MgAl2O4 (amorphous), one He atom, at one cell's bottleneck, in a ring of 2 Al, 2 Mg and 4 O atoms, centred 1.87 Å from the nearest atom of the undisturbed glass, closest contact He to Al 2.05 Å
functional: r2SCAN+rVV10
remark: a learned potential made the glass
length of the hop over the barrier: 4.0 Å
largest net move of an atom of the glass in the hop over the barrier: 0.1 Å
barrier of that single hop from its shallower side (at coarser settings): 0.54 eV
barrier of that single hop from its deeper side (at coarser settings): 1.18 eV

C (carbon) [Fd-3m], sulfur–oxygen defect pair (S_C–O_C), charge +2, atom: O with 3 C at 1.52 Å, part of the defect
functional: PBEsol ΔSCF on r2SCAN geometries
remark: such values missed their lab check; one k-point can split like atoms by about 0.3 eV
core-level O 1s binding-energy shift (relative to interstitial O at charge 0): 3.56 eV

gas-phase Al(CH3)2Cl + SiH2I2 ligand-exchange product complex before dissociation into Al(CH3)ClI and SiH2ICH3, spin multiplicity 1
functional: ωB97X-D3(BJ)
Al-C distance (bond that the reaction breaks): 4.04 Å
Al-C Mayer bond order (bond that the reaction breaks): 0.00
Si-I distance (bond that the reaction breaks): 3.93 Å
Si-I Mayer bond order (bond that the reaction breaks): 0.03
Al-I distance (bond that the reaction forms): 2.49 Å
Al-I Mayer bond order (bond that the reaction forms): 1.07

α-quartz silica [P3_221], lithium–magnesium defect pair (Li_i–Mg_Si), charge 0, spin 1/2, about C1 symmetry, nucleus: Si with 4 O at 1.60 to 1.63 Å, 3.73 Å from the atom with the most spin
functional: PBEsol on HSE06 geometries
net spin on the atom (in its Voronoi cell): 0.000 electrons

short-circuited TaN(111)/Hf0.5Zr0.5O2(001)/TaN(111) capacitor with a polar Pca2_1 film and Ta-terminated electrodes, 8 cation planes across the film, ordered alloy, misfit taken up by straining the rock-salt TaN, abrupt single-domain approximation, P measured from cubic fluorite, 1/2 O inserted per terminal cation at the top interface, downward polarization
functional: PBEsol on r2SCAN+rVV10 geometries
remark: not checked against measurements; an electrode reconstructed
out-of-plane electric field in the film (negative if it opposes the polarization): 5.6 MV/cm

Ru(0001) surface with a (2×2) overlayer of O in hcp hollows at 0.25 ML coverage, band of the Hf-O stretch of O bonded to Hf and two Ru (one mode per cell) at the reacting site after the step HfCl4 → HfCl3* + Cl*, lateral cell size 1.0 nm²
functional: PBEsol
remark: such values missed their lab check in r2SCAN+rVV10; the product may have lower forms
harmonic wavenumber: 558 cm-1

amorphous indium-gallium oxide (1:5 In:Ga), Ga atom (bonded to 5 O; 3.08 Å from the defect) at interstitial H (charge -1; as H on metal; nearest metals Ga at 1.6 Å, Ga at 1.7 Å, Ga at 2.7 Å, Ga at 3.1 Å and Ga at 3.1 Å)
functional: r²SCAN
remark: not checked against measurements; a learned potential made the glass; usually not the lowest form at this charge; without the cell's charged background, about 0.2 eV higher per unit of positive charge; with the core hole its sign may differ
initial-state Ga 1s binding-energy shift (relative to its element's mean in the defect-free film): -0.25 eV
initial-state Ga 1s binding-energy shift (relative to the same atom without the defect): -0.12 eV

zinc-blende GaAs [F-43m], interstitial W, net spin 2 μB at charge +2 and 1 μB at charge +1
functional: DD-r2SCAN
transition level above valence band (+2/+1): 0.46 eV
transition level below conduction band (+2/+1): 0.89 eV

wurtzite gallium nitride [P6_3mc], vacancy–calcium defect pair (V_N–Ca_Ga), charge 0, atom: N with 3 Ga at 1.89 to 1.90 Å and 1 Ca at 2.22 Å, 2.2 Å from the defect
functional: HSE06 ΔSCF on r2SCAN geometries
remark: such values missed their lab check
core-level N 1s binding-energy shift (relative to the perfect crystal): -0.93 eV

amorphous indium-zinc oxide (1:2 In:Zn), In atom (with a share of the trapped electrons; neighbours O at 2.08, 2.08, 2.32 and 2.36 Å; nearest metal In at 2.91 Å; 3.43 Å from the defect) at interstitial H (charge -1; as a hydroxyl; nearest metals Zn at 2.5 Å, Zn at 2.6 Å, Zn at 2.7 Å, Zn at 2.8 Å and Zn at 2.9 Å)
functional: HSE06 ΔSCF on r2SCAN geometries
remark: not checked against measurements; a learned potential made the glass; it may ionize in a larger cell; metals trap two of the electrons, and in HSE06 such forms are almost never as stable as charge +1; includes a lasting rearrangement of the glass; without the cell's charged background, about 0.2 eV higher per unit of positive charge
core-level In 3d binding-energy shift (relative to its element's mean in the defect-free film): -0.50 eV

a-Si2N2O (1.7 NH2 nm⁻², 3.4 OH nm⁻², 3.4 NH nm⁻²), etch step (*NH)2(*O)Si(OH) + HF(g) + NH3(g) → (*NH)(*O)SiF(OH) + *NH2 + NH3(g) (HF breaking the Si-N back bond, with NH3 as the proton's relay), cleavage of the 1.73 Å bond of the Si initially coordinated by O at 1.62 and 1.66 Å and N at 1.70 and 1.73 Å, cell area 1.18 nm²
functional: HSE06-D3(BJ)//r2SCAN+rVV10
remark: r2SCAN+rVV10 missed its lab check on barriers; a higher saddle may lie on the way; a proton is already shared or passed in the adsorbed state; its edge-sharing tetrahedra may be unusually reactive; one patch of a glass that a learned potential made; one site of one small amorphous model; the surface is metastable, as it has a lower form
activation barrier (from the adsorbed state): 1.21 eV

HfO2 (polar orthorhombic Pca2₁) doped with In on 6.25% of the cation sublattice and charge-balanced by vacancies on 1.56% of O sites, (111) thin film, in-plane biaxial strain -2%, one Hf30In2O63 quasirandom supercell, homogeneous ferroelectric switching with the path passing through the tetragonal polymorph
functional: HSE06 on r2SCAN+rVV10 geometries
remark: not checked against measurements; the tetragonal structure is distorted
switching barrier: 35.1 meV per formula unit

bare Si(111), with adatoms and rest atoms (2×2), B atom (in BCl2; bonded to 2 Cl, and to Si of the surface) of reacted BCl3 (split into BCl2 (on Si) and Cl (on Si)), coverage 0.65 per nm²
functional: PBEsol ΔSCF on r2SCAN+rVV10 geometries
remark: not checked against measurements; the real surface's full reconstruction is left out; other products may be lower; less sure, as electrons probably drifted into a level that the hole pulls down
core-level B 1s binding-energy shift (relative to B bonded to 3 Cl in gaseous BCl3): -4.07 eV

180° ferroelectric domain wall parallel to (010) in the polar orthorhombic (Pca2_1) phase of HfO2, tetragonal pattern retained, polar layers in registry, εa = 0% and εb = +1.5% normal to the polar axis
functional: HSE06 on r2SCAN+rVV10 geometries
remark: not checked against measurements
wall energy: 335.8 mJ/m²
barrier for the whole wall to move one step (with oxygen staying in its cation tetrahedron): 79.5 mJ/m²

2H-aluminum nitride, vacancy–calcium defect pair (V_N–Ca_Al), charge -1, spin 1/2, about C1 symmetry, nucleus: N with 4 Al at 1.86 to 1.91 Å, 4.91 Å from the atom with the most spin
functional: HSE06
isotropic ¹⁴N hyperfine coupling a: 22.6 MHz
axial ¹⁴N hyperfine coupling b (A∥ = a + 2b): 2.28 MHz
quadrupole coupling eQVzz/h of ¹⁴N: 0.15 MHz
field-gradient asymmetry η: 0.41
net spin on the atom (in its Voronoi cell): 0.053 electrons
net s spin on the atom (in its PAW sphere): 0.008 electrons

As2Se3 (amorphous), one H2 molecule, single-cell bottleneck, center-to-nearest-atom distance 2.31 Å in the pristine glass, closest approach 2.45 Å between H and Se
functional: PBE0-D3(BJ) on r2SCAN+rVV10 geometries
remark: not checked against measurements; a learned potential made the glass; a lower path may be missing
barrier to permeation (highest point of the easiest path through the glass, relative to the free gas): 0.40 eV
barrier to diffusion (highest point of the easiest path through the glass, relative to the lowest site): 0.53 eV

freestanding (111)-oriented ZrO2 thin film 10 cation layers thick, cut from the ferroelectric orthorhombic Pca2_1 phase, without surface passivation, polar axis along [001]
functional: r2SCAN+rVV10
remark: not checked against measurements; it may have no barrier to the lower form; only metastable
vacuum level at the polarization's positive face minus that at its negative face: -3.30 eV

amorphous InGaZnO4 (cooled at 3 K/ps), O vacancy holding one H (charge 0; as H on metal; the missing O was bonded to 3 Ga; nearest metals Ga at 1.7 Å, Ga at 1.9 Å, Ga at 2.2 Å, Ga at 3.0 Å and Zn at 3.4 Å)
functional: HSE06 on r2SCAN geometries
remark: not checked against measurements; a learned potential made the glass; this form is never the stable one in HSE06
standard deviation of the whole ESR pattern from In, Ga and H hyperfine splittings: 65.9 mT
standard deviation of the whole ESR pattern from In, Ga and H hyperfine splittings (without the nucleus that adds most): 31.2 mT
participation ratio of the spin (as a share of a cell of about 170 atoms): 0.054

a parallel bilayer of GaSe midway between AbbA BccB and AbbA CaaC stacking, at -2% biaxial strain, sites lettered from the bottom, anions in capitals
functional: optB86b-vdW
remark: not checked against measurements; sensitive to the choice of valence shells
energy relative to AbbA BccB stacking: 13.05 meV per unit cell
interlayer spacing between the facing atomic planes: 3.362 Å

wurtzite zinc oxide, sodium–copper defect pair (Na_Zn–Cu_Zn), charge q = 0, electron spin 1, symmetry ≈ Cs
functional: HSE06
net spin on all the Cu atoms: 1.00 electrons
net spin on all the Na atoms: 0.00 electrons
net spin on all the O atoms: 0.96 electrons
net spin on all the Zn atoms: 0.03 electrons

BP (F-43m) with Cd on 3.12% of the B sites (1.3×10²¹ cm⁻³), periodic array of neutral dopants, at the undoped r2SCAN lattice, no spin-orbit coupling
functional: LAK on r2SCAN geometries
remark: not checked against measurements; its carriers are neither clearly free nor bound
shift of the conduction band edge on doping (aligned at the host's cores): 0.073 eV
spectral weight kept by the conduction band edge: 93 %
share of the conduction band edge on Cd: 2.0 %

amorphous SiBCN with 8% H (modelled as Si28B24N54C8H10), reaction B-N + CH3OH → B-OCH3 + H-N of one molecule with one B-N bond, at one 1.51 Å bond picked as typical, with the attacked B bonded to 2 N and 1 C, and the leaving N to 1 B and 2 Si at angles of 124° and 140° to the bond
functional: transition-state theory on r2SCAN+rVV10
remark: not checked against measurements; the glass is a bond-switching model; this glass's gap and easiest reactions may be those of defects; the attacked bond doesn't fully break; no tunnelling or back reaction
log10 of the rate constant in s⁻¹ (once the molecule is beside the bond, 400 °C): -8.7
log10 of the rate per bond in s⁻¹ (in equilibrium with the gas at 1 bar, 400 °C): -12.1
log10 of the rate constant in s⁻¹ (once the molecule is beside the bond, 900 °C): -0.4
log10 of the rate per bond in s⁻¹ (in equilibrium with the gas at 1 bar, 900 °C): -5.5

CH3OH(ads) → CH3O(ads) + H(ads) on MeCp-covered Rh(211) (1.7 MeCp/nm²), simulation cell of 1.78 nm² in the surface plane
functional: harmonic transition-state theory on RPBE//rev-vdW-DF2
remark: the layer has a lower arrangement that the search missed; any barrier to entering the layer is left out
log10 of the reaction probability per collision from the gas (300 °C, if the layer doesn't block it): -7.2

bond scission of adsorbed AlH(CH2CHCH2) that gives AlH* and CH2CHCH2* on the Al-terminated (10-11) surface of Ni2Al3
functional: r2SCAN+rVV10//rev-vdW-DF2
remark: this method puts whole depositions too far uphill
reaction energy (each species adsorbed separately): -0.25 eV